## formation of Me-amd* and O* from CH3NC(CH3)(O)NCH3* on the (10-11) surface of ruthenium, Me-amd: N,N'-dimethylacetamidinate
harmonic transition-state theory on optB88-vdW//rev-vdW-DF2 results
remark: the same calculation in rev-vdW-DF2 missed its lab check on barriers
log10 of the forward rate constant in s⁻¹ (200 °C): 9.1
log10 of the forward rate constant in s⁻¹ (300 °C): 9.8
log10 of the forward rate constant in s⁻¹ (400 °C): 10.4
log10 of the backward rate constant in s⁻¹ (300 °C, per site at unit coverages): -1.6